Simulation summary

Calculations on orthorhombic antipolar HfO₂ (space group No. 61, Pbca) containing scandium on 6.25% of its cation sites and charge-balancing oxygen vacancies on 1.56% of its O sites (in-plane lattice fixed to the polar phase's (001) plane at -2% biaxial strain, most stable orientation of this phase, one Hf₃₀Sc₂O₆₃ special quasirandom structure) with r²SCAN+rVV10 (remark: not checked against measurements) yield an energy difference from the polar Pca2_1 film, E − E_film(Pca2_1) of -47.9 meV per formula unit. Calculations on AlH2(Me-amd) adsorbed on Al-terminated Ni2Al3(10-11) (Me-amd: N,N'-dimethylacetamidinate) with detailed balance with unit sticking on r²SCAN+rVV10//rev-vdW-DF2 (remark: the same calculation in rev-vdW-DF2 missed its lab check on binding energies) yield a base-10 logarithm of the desorption rate constant in s⁻¹ at 200 °C of -12.0, a base-10 logarithm of the desorption rate constant in s⁻¹ at 300 °C of -6.2 and a base-10 logarithm of the desorption rate constant in s⁻¹ at 400 °C of -2.1. With r²SCAN+rVV10, we obtain for a C atom (bonded to 2 H, N and C) of intact adsorbed HNEtMe on bare (111)-oriented rhodium surface (surface concentration Γ = 1.01 nm⁻²) a bond distance R(C–H) of 1.10 angstrom, a bond distance R(C–N) of 1.49 angstrom, a C-C bond distance of 1.51 angstrom and a height h above the top non-H atom of the adsorbate-free slab of 3.0 angstrom. Calculations on a C atom (in C6H5CoO; bonded to O and Co, and to Pt of the surface) of the adsorbed product of the step CoCp(CO)2 → Co(C5H5)(CO)* + CO* on bare (111)-oriented platinum surface (surface concentration Γ = 0.94 nm⁻²) with PBEsol ΔSCF on r²SCAN+rVV10 geometries (remark: not checked against measurements; not fully relaxed in its magnetic state; the product may have lower forms) yield a C 1s binding energy plus the adsorbate-free surface's work function, minus the 1s binding energy of C bonded to O and Co in gas-phase CoCp(CO)2 of -1.21 eV. With r²SCAN+rVV10, we obtain for the band of the symmetric Ru-C stretch of CH2 bonded to three Ru (one mode per cell) at the reacting site after the step Me* → CH2* + H* (earlier: Me is adsorbed alone) on Ru(0001) with no preadsorbed species (cell covering 1.0 square nanometres) (remark: such values missed their lab check in r2SCAN+rVV10; the product may have lower forms) a harmonic frequency of 549 1/cm. Calculations on HCOOH* → COOH* + H* on Mo(110) already carrying 1.8 × 10¹⁴ CH₂CHCHCH₂/cm² (1.12 nm² of surface per periodic cell) with rev-vdW-DF2 (remark: not checked against measurements; the layer has a lower arrangement that the search missed) yield a reaction energy E_rxn, non-interacting separate adsorbates of -0.67 eV. Calculations on the reaction CH3C* → CH3* + C* on Si-terminated HfSi(210) (axes b < c < a) with rev-vdW-DF2 (remark: not checked against measurements; the surface itself rearranges) yield a reaction energy E_rxn, non-interacting separate adsorbates of 0.94 eV. Calculations on the reaction SiH3N(CH3)2* → SiH2N(CH3)2* + H* on Si-terminated C54-TiSi2(111) precovered with 3.9 (Cp) per nm² (1.82 nm² of surface per periodic cell) with r²SCAN+rVV10//rev-vdW-DF2 (remark: the same calculation in rev-vdW-DF2 missed its lab check on clean surfaces' barriers; the layer has a lower arrangement that the search missed; getting through the layer probably has a higher barrier) yield an energy of the activated complex relative to the reactant in the gas phase of 0.08 eV. With r²SCAN on HSE06 geometries, we obtain for the Ge(Al)–Ge(Al) center in AlN (charge -1, spin 1/2, about Cs symmetry, nucleus: Ge with 3 N at 2.02 to 2.04 Å, part of the defect, 2.81 Å from the atom with the most spin) (remark: this charge is never the stable one) a ⁷³Ge quadrupolar coupling constant of 43.7 MHz and a net unpaired spin inside the atomic Voronoi polyhedron of 0.090 electrons. Calculations on an ordered monolayer of the sulfonic acid C6H6O3S (R-SO3H → RSO3* + ½ H2, R = phenyl) on clean NiAl(110) surface (packing density 3.46 molecules/nm², 2 per supercell) with rev-vdW-DF2 (remark: this kind of calculation missed its lab check; such tilts were far too large) yield an average cant angle of the tails, measured from the surface normal of 52 degrees. With DFT (r2SCAN), we obtain for the Si(Ga)–Fᵢ center in GaN (charge 0, Cs symmetry, local vibrational mode: the 7th highest of 10 found about its light atoms, shared by the defect's F and Si, in a phonon gap) (remark: its lab check passed, but had no case like this; further local modes may be missing) an isotopic shift Δν in the harmonic approximation (³⁰Si relative to ²⁸Si at the Si atom of the defect) of -3.4 1/cm and a Δω_harm (¹⁴N → ¹⁵N at an N site 1.84 Å from the defect Si) of -2.0 1/cm. With r²SCAN+rVV10, we obtain for rock salt-type AlN:Zn,W (12.5% Zn, 4.17% W, relative to all cations) (cell and ions relaxed to zero stress, single Al₄₀Zn₆W₂N₄₈ SQS cell) an effective coordination number of aluminum of 5.9, an average first-shell bond length of Al of 2.028 angstrom, an effective coordination number of zinc of 5.8, an average first-shell bond length of Zn of 2.127 angstrom, an effective coordination number of tungsten of 5.6 and an average first-shell bond length of W of 1.997 angstrom. Calculations on Y diffusion by exchange with a vacancy in Ti₅Si₃ in P6₃/mcm, hexagonal (replacing titanium, with a titanium-site vacancy as its partner) with RPBE on r²SCAN geometries (remark: not checked against measurements) yield a solute–vacancy binding energy (positive = attractive) of 0.04 eV. With r²SCAN on r²SCAN+rVV10 geometries, we obtain for a C atom (in CH3; bonded to 3 H, and to Zn of the surface) of reacted AlMe3 (split into C2H6Al (on O) and CH3 (on Zn)) on hydroxylated (0001) surface of wurtzite ZnO with 5.6 bridging OH groups per nm² (surface concentration Γ = 0.92 nm⁻²) (remark: the slab has an unscreened polarization field; other products may be lower) a net Bader charge of the carbon atom in the ground state of -0.38 e, a net Bader charge of the core-ionized carbon atom, core-hole charge included of -1.18 e and a screening electrons gained by the adsorbate with the core hole (Bader count, which overstates charge transfer) of 0.35. With hybrid DFT (HSE06), we obtain for the Mg(Si)–Si(N) center in β-Si₃N₄ in P6₃/m, hexagonal (charge 0, spin 1/2, on the N site with 3 Si at a mean 1.73 Å, about Cs symmetry, nucleus: Si with 3 N at 1.87 to 1.99 Å, part of the defect, 4.6 Å from the atom with the most spin) (remark: the isotropic part lacks core polarization) a ²⁹Si principal hyperfine coupling constant (smallest in magnitude) of 0.06 MHz, an intermediate-magnitude principal value of the ²⁹Si hyperfine tensor of -0.35 MHz and a largest-magnitude principal value of the ²⁹Si hyperfine tensor of -0.48 MHz. Calculations on the La(Hf)–Cuᵢ center in monoclinic HfO₂ in P2₁/c, monoclinic (q = 0) with DFT (r2SCAN) yield an O Bader charge averaged over 2 atoms located 1.6 Å from the center of the defect of -1.29 e, a Bader atomic charge at a single O site (distance to defect centre: 2.4 Å) of -1.29 e, a Bader atomic charge at a single O site (distance to defect centre: 2.6 Å) of -1.35 e, a Bader atomic charge at a single O site (distance to defect centre: 2.7 Å) of -1.35 e, a Bader atomic charge at a single Hf site (distance to defect centre: 2.7 Å) of 2.61 e and a Bader atomic charge at a single Hf site (distance to defect centre: 2.8 Å) of 2.60 e. With r²SCAN + harmonic transition-state theory, we obtain for Sᵢ diffusion in MoSi₂ in I4/mmm, tetragonal (highest-D direction, (001) in-plane, exposed to H₂S and H₂ each at 1 bar, Henrian behavior and no compound precipitation assumed) (remark: not checked against measurements) a log10 P (permeability in atoms/m/s, T = 100 °C) of -85.2, a log10 P (permeability in atoms/m/s, T = 400 °C) of -38.5 and a log10 P (permeability in atoms/m/s, T = 800 °C) of -16.7. With hybrid DFT (HSE06), we obtain for the point defect Feᵢ in fluorite CeO₂ a nearest-neighbour distance dNN of Fe (neighbour: O), charge 0 of 2.20 angstrom. Calculations on the band of the bend of OH bonded to Si (mixed with the Si-O stretch of OH bonded to Si; motion of the slab's own bonds; the lower in wavenumber of 2 such; one mode per cell) at the reacting site before the step O-SiMe3* + ZrCl4 → O-ZrCl3* + SiMe3Cl (earlier: SiMe3(NMe2) binds at O-H and loses NMe2 as HNMe2) on Q³ α-cristobalite SiO₂(101) surface (4.9 SiOH nm⁻²) (cell covering 1.6 square nanometres) with rev-vdW-DF2 (remark: not checked against measurements) yield an out-of-plane IR intensity per cell of 0.5 km/mol. Calculations on the reaction Si-N + H2S → Si-SH + H-N of one molecule with one Si-N bond in amorphous SiOCN with 11% H (modelled as Si40O40N18C10H14) (at one 1.72 Å bond picked for a low transition state, with the attacked Si bonded to 1 O and 3 N, and the leaving N to 1 H and 2 Si at angles of 116° and 116° to the bond) with rev-vdW-DF2 on r²SCAN+rVV10 geometries (remark: barely checked against measurements; the glass is a bond-switching model; probably about 0.2 eV too low, to judge by coupled cluster on molecules; the attacked bond doesn't fully break) yield a barrier height ΔE‡ relative to the infinitely separated molecule and glass of 0.13 eV and an activation energy relative to the molecule's lowest-energy state next to the bond of 0.65 eV. With HSE06-D3(BJ)//r²SCAN+rVV10, we obtain for the ligand transfer F* + BCl3 → Cl* + BFCl2, which hands Cl to a top Zr atom (originally bonded to 5 F and 3 O; already with 1 Cl in place of as many F) on fluorinated m-ZrO₂(1̄11) with 18.0 F/nm² (simulation cell with a 1.33 nm² cross-section parallel to the surface) (remark: not checked against measurements; the starting surface has a lower form; the surface is metastable, as it has a lower form) an adsorption energy of the unreacted molecule (negative = exothermic) of -0.52 eV and an energy of the separated products relative to the separated reactants, in the most stable surface configuration found of -0.23 eV. With PBEsol ΔSCF on r²SCAN+rVV10 geometries, we obtain for a surface Si atom (bonded to 3 Si, and to Zr of the adsorbate; 0.1 Å below the adsorbate-free surface's top heavy atom; one of 2 alike) beside intact adsorbed Zr(NEtMe)4 on bare (100)-oriented silicon surface with asymmetric dimers in a primitive (2×2) pattern (surface concentration Γ = 0.42 nm⁻²) (remark: its lab check passed, but had no case like this; partly dissociated, with a bond stretched by over 18%) a Si 2p3/2 binding energy (referenced to the vacuum level of the adsorbate-free surface, calibrated to one measured line) of 103.66 eV and an EB(Si 2p3/2) − EB(substrate Si 2p3/2) of -0.68 eV. With hybrid DFT (HSE06), we obtain for the Ge_2O≡Ge• dangling bond with added OH, near the GeO₂/Ge(001) interface (located in Ge, interface 1 at a distance of 0.8 Å) (remark: one site in one model; shallow levels aren't counted; a lower structure may be missing; the passivant also bonds to other atoms; its depth differs with its charge) a most stable charge state over the full Ge bandgap of 0.00 e. With hybrid DFT (HSE06), we obtain for the Ge(Al)–N(O) center in corundum (Al₂O₃) (charge +1, spin 1/2, about C1 symmetry, nucleus: Al with 5 O at 1.86 to 1.98 Å and 1 N at 1.92 Å, 1.92 Å from the atom with the most spin) (remark: the isotropic part lacks core polarization) an a_iso(²⁷Al) of -21.2 MHz and a ²⁷Al anisotropic hyperfine constant b (A∥ = a + 2b) of 1.16 MHz. With r²SCAN+rVV10, we obtain for the reaction Si-N + HCl → Si-Cl + H-N of one molecule with one Si-N bond in non-crystalline Si₄O₅N₂ (one 1.75 Å bond picked for low TS energy and forming Si–N–Si angles of 115° and 129°, with 2 O and 2 N on the attacked Si and 3 Si on the leaving N) (remark: not checked against measurements; a learned potential made the glass) a reactant complex energy with respect to the isolated molecule and the empty glass of -0.48 eV. Calculations on rock salt-type ZnO:Li,Ga (25% Li, 25% Ga, relative to all cations) (cell and ions relaxed to zero stress, single Zn₂₄Li₁₂Ga₁₂O₄₈ SQS cell) with r²SCAN+rVV10 yield a volume per cation site of 18.44 Å^3. Calculations on Sn on Zn's site in zinc-blende ZnSe in F-43m (net spin 1 μB at charge +1 and 0 μB at charge 0) with DFT (r2SCAN) (remark: such values missed their lab check) yield a Franck–Condon relaxation energy in charge state +1 after a vertical transition from charge state 0 of 0.37 eV, a Huang–Rhys factor in charge state +1, starting from the geometry of charge state 0 of 19, a ħΩ (charge +1, +1/0 configuration coordinate) of 18 meV, a Franck–Condon relaxation energy in charge state 0 after a vertical transition from charge state +1 of 0.38 eV, a Huang–Rhys factor in charge state 0, starting from the geometry of charge state +1 of 20 and a ħΩ (charge 0, +1/0 configuration coordinate) of 17 meV. Calculations on Te-site-doped CdTe (F-43m) with 2.3×10²⁰ Cl atoms per cm³ (1.56% of that sublattice) (neutral dopants in a periodic supercell, lattice constants fixed at the undoped r2SCAN+rVV10 values, without SOC) with TASK on r²SCAN geometries (remark: not checked against measurements) yield a height of the Fermi level above the conduction band bottom of 0.624 eV. With rev-vdW-DF2, we obtain for Al₂(NiPr₂)₂H₄ (solid) (molecular crystal, sp. gr. C2/c, Z(primitive) = 2) (remark: this method missed its lab check on differences between like compounds; melting and decomposition are ignored; this method overstates metal-organics' vapor pressures, on average over tenfold; this functional's sublimation energies depend on the pseudopotentials) a log10(p_vap/Pa) at 125 °C of 0.5. With DFT (r2SCAN), we obtain for vanadium diffusion by exchange with a vacancy in NbC in Fm3̄m, cubic (at a Nb lattice site with a paired Nb vacancy, rich limits bounded by the pure elements or by spontaneously forming vacancies, no competing compounds included) (remark: this method missed its lab check; diffusion in real samples may be far faster) an activation energy for diffusion including vacancy formation in the niobium-rich limit of 7.53 eV and an activation energy for diffusion including vacancy formation in the carbon-rich limit of 7.47 eV. With ωB97M-V/SMD//B3LYP-D4, we obtain for the first intermediate in the aqueous cleavage of the B-N bond of B(NH2)2-NHB(NH2)2 (a cluster model of boron nitride) by H3PO4 (3 further explicit waters, etchant at 1 mol/L, associative path; at this point: adduct) a B–N(leaving group) Wiberg bond index of 0.87, an intrinsic atomic orbital (IAO) charge on the B center of 0.78 e, an IAO charge q(N) of the leaving atom of -0.84 e and a Wiberg bond order (WBO) of the new boron–oxygen bond of 0.86. With PBE0-D3(BJ)/SMD//B3LYP-D4, we obtain for H₂F₃⁻ attack on Si(OH)F₂-OH in aqueous solution with Si–O bond cleavage (3 added explicit waters, c(etchant) = 1 mol/L, along the associative path) (remark: this method missed its lab check; the change with temperature is unreliable) a log10 k (Eyring, per bond, k in s⁻¹, 80 °C, 1 M etchant) of 7.2.